When the francium manganese bromide Fr2MnBr6 [Fm-3m, No. 225] is calculated with r2SCAN+U+rVV10, the electron density of states mass is 5.1 m_e, the effective density of conduction states at 300 K is 2.9e+20 per cm³, the distance to the next conduction band of its spin is 0.18 eV, the hole mass is 1.8 m_e, the hole density of states mass is 7.2 m_e and the effective density of valence states at 300 K is 4.8e+20 per cm³. When PmBN2 [R-3c] is calculated with r²SCAN, the electron density of states mass is 1.1 m_e, the effective density of conduction states at 300 K is 3e+19 per cm³, the distance to the next conduction band is 0.00 eV, the hole mass is 1.4 m_e, the hole density of states mass is 3.6 m_e and the effective density of valence states at 300 K is 1.7e+20 per cm³. We ran r²SCAN on Gd2ZnPo2O6(SO4)2 [P-1] and found that its electron density of states mass is 22 m_e, its effective density of conduction states at 300 K is 2.6e+21 per cm³, its distance to the next conduction band of its spin is 0.00 eV, its hole mass is 5.2 m_e, its hole density of states mass is 8.9 m_e and its effective density of valence states at 300 K is 6.6e+20 per cm³. We ran r²SCAN on YCu7O12 [Im-3] and found that its electron density of states mass is 8.9 m_e, its effective density of conduction states at 300 K is 6.6e+20 per cm³, its distance to the next conduction band of its spin is 0.00 eV, its hole mass is 1.4 m_e, its hole density of states mass is 3.8 m_e and its effective density of valence states at 300 K is 1.9e+20 per cm³. We ran r2SCAN+rVV10 on CsPaSe2Cl [P2_1/m, No. 11] and found that its electron density of states mass is 11 m_e, its effective density of conduction states at 300 K is 8.8e+20 per cm³, its distance to the next conduction band of its spin is 0.06 eV, its hole density of states mass is 20 m_e, its effective density of valence states at 300 K is 2.3e+21 per cm³ and its distance to the next valence band of its spin is 0.07 eV. When LiOH [P4/nmm, No. 129] is calculated with r2SCAN+rVV10, the electron density of states mass is 0.68 m_e, the effective density of conduction states at 300 K is 1.4e+19 per cm³, the distance to the next conduction band is 2.16 eV, the hole mass is 3.3 m_e, the hole density of states mass is 5.1 m_e and the effective density of valence states at 300 K is 2.9e+20 per cm³. We ran r²SCAN on Li6Sn2O7 [P-1] and found that its electron density of states mass is 0.46 m_e, its effective density of conduction states at 300 K is 8e+18 per cm³, its distance to the next conduction band is 2.68 eV, its hole mass is 3.5 m_e, its hole density of states mass is 6.9 m_e and its effective density of valence states at 300 K is 4.6e+20 per cm³. We ran r2SCAN+rVV10 on C7H5NO5Pb [P2_1/c, No. 14] and found that its electron density of states mass is 4.0 m_e, its effective density of conduction states at 300 K is 2e+20 per cm³, its distance to the next conduction band is 0.00 eV, its hole mass is 2.7 m_e, its hole density of states mass is 2.6 m_e and its effective density of valence states at 300 K is 1.1e+20 per cm³. When the magnesium chromium nitride Mg3CrN3 [Cmcm, No. 63] is calculated with r²SCAN, the electron density of states mass is 2.0 m_e, the effective density of conduction states at 300 K is 6.9e+19 per cm³, the distance to the next conduction band of its spin is 0.22 eV, the hole mass is 2.3 m_e, the hole density of states mass is 3.4 m_e and the effective density of valence states at 300 K is 1.6e+20 per cm³. When LiNiOF2 [P21/c] is calculated with r2SCAN+U, the electron density of states mass is 5.1 m_e, the effective density of conduction states at 300 K is 2.9e+20 per cm³, the distance to the next conduction band of its spin is 0.08 eV, the hole mass is 6.5 m_e, the hole density of states mass is 9.5 m_e and the effective density of valence states at 300 K is 7.3e+20 per cm³. When the cesium sodium zirconium telluride Cs2Na2ZrTe4 [C222, No. 21] is calculated with r2SCAN+rVV10, the electron density of states mass is 2.6 m_e, the effective density of conduction states at 300 K is 1e+20 per cm³, the distance to the next conduction band is 0.01 eV, the hole mass is 1.0 m_e, the hole density of states mass is 0.97 m_e and the effective density of valence states at 300 K is 2.4e+19 per cm³. We ran r2SCAN+rVV10 on the barium yttrium scandium sulfide Ba3YScS6 [R-3c, No. 167] and found that its electron density of states mass is 5.2 m_e, its effective density of conduction states at 300 K is 3e+20 per cm³, its distance to the next conduction band is 0.27 eV, its hole mass is 2.7 m_e, its hole density of states mass is 4.7 m_e and its effective density of valence states at 300 K is 2.6e+20 per cm³. We ran r²SCAN on Bi7ScTi6O24 [P1] and found that its electron density of states mass is 1.7 m_e, its effective density of conduction states at 300 K is 5.4e+19 per cm³, its distance to the next conduction band is 0.36 eV, its hole mass is 5.9 m_e, its hole density of states mass is 6.7 m_e and its effective density of valence states at 300 K is 4.3e+20 per cm³. We ran r2SCAN+rVV10 on CsKHfS3 [C2/c] and found that its electron density of states mass is 2.8 m_e, its effective density of conduction states at 300 K is 1.2e+20 per cm³, its distance to the next conduction band is 0.44 eV, its hole mass is 1.6 m_e, its hole density of states mass is 3.3 m_e and its effective density of valence states at 300 K is 1.5e+20 per cm³. We ran r2SCAN+U on MnScO3 [P21/c] and found that its electron density of states mass is 3.9 m_e, its effective density of conduction states at 300 K is 1.9e+20 per cm³, its distance to the next conduction band of its spin is 0.00 eV, its distance to the conduction bottom of the other spin is 1.66 eV, its hole mass is 5.3 m_e and its hole density of states mass is 7.2 m_e. We ran r2SCAN+rVV10 on C13H13NO3S [P2_1, No. 4] and found that its electron density of states mass is 11 m_e, its effective density of conduction states at 300 K is 9.2e+20 per cm³, its distance to the next conduction band is 0.00 eV, its hole mass is 13 m_e, its hole density of states mass is 8.1 m_e and its effective density of valence states at 300 K is 5.8e+20 per cm³.